{"compound": "hexagonal La2O3", "space_group": "P-3m1", "system": "C on O's site, net spin 0 μB at charge +6 and 1 μB at charge +5, in a metastable form at charge +6", "method": "HSE06 hybrid DFT", "remark": "one charge is never the lowest (negative U); an unsure charge correction", "mass-weighted displacement ΔQ between charge states +6 and +5 [amu^½ Å]": 3.23, "maximum atomic displacement between charge states +6 and +5 [angstrom]": 0.38}
{"compound": "wurtzite AlN", "space_group": "P63mc", "system": "Os on Al's site, net spin 3 μB at charge -2 and 2 μB at charge -3", "method": "DD-r2SCAN", "mass-weighted displacement ΔQ between charge states -2 and -3 [amu^½ Å]": 3.79, "maximum atomic displacement between charge states -2 and -3 [angstrom]": 0.25}
{"compound": "diamond cubic silicon", "system": "(Au_Si–Ge_Si) defect complex, net spin 2 μB at charge +1 and 3 μB at charge 0", "method": "r2SCAN meta-GGA", "remark": "the spin is unsure", "mass-weighted displacement ΔQ between charge states +1 and 0 [amu^½ Å]": 1.13, "maximum atomic displacement between charge states +1 and 0 [angstrom]": 0.06}
{"compound": "cubic gallium arsenide", "system": "Cl_As center, net spin 1 μB at charge +1 and 0 μB at charge 0", "method": "r2SCAN meta-GGA", "remark": "one charge is never the lowest (negative U)", "mass-weighted displacement ΔQ between charge states +1 and 0 [amu^½ Å]": 13.50, "maximum atomic displacement between charge states +1 and 0 [angstrom]": 0.92}
{"compound": "3C-SiC", "space_group": "F-43m", "system": "Co on Si's site, net spin 1 μB at charge 0 and 2 μB at charge -1, in a metastable form at charge -1", "method": "r2SCAN meta-GGA", "mass-weighted displacement ΔQ between charge states 0 and -1 [amu^½ Å]": 1.06, "maximum atomic displacement between charge states 0 and -1 [angstrom]": 0.08}
{"compound": "carbon", "space_group": "#227", "system": "(B_C–Hᵢ) defect complex, net spin 1 μB at charge -1 and 0 μB at charge -2", "method": "HISS", "remark": "the pair isn't bound at some charges", "mass-weighted displacement ΔQ between charge states -1 and -2 [amu^½ Å]": 0.35, "maximum atomic displacement between charge states -1 and -2 [angstrom]": 0.08}
{"compound": "monoclinic hafnium oxide", "space_group": "#14", "system": "(Sn_Hf–Hᵢ) defect complex, net spin 0 μB at charge -1 and 1 μB at charge -2, in a metastable form at charge -1", "method": "HSE06 hybrid DFT", "remark": "one charge is never the lowest (negative U); the pair isn't bound at some charges", "mass-weighted displacement ΔQ between charge states -1 and -2 [amu^½ Å]": 2.44, "maximum atomic displacement between charge states -1 and -2 [angstrom]": 0.21}
{"compound": "hexagonal boron nitride", "system": "B_N center, net spin 1 μB at charge +1 and 0 μB at charge 0", "method": "HSE06 hybrid DFT", "mass-weighted displacement ΔQ between charge states +1 and 0 [amu^½ Å]": 9.62, "maximum atomic displacement between charge states +1 and 0 [angstrom]": 0.90}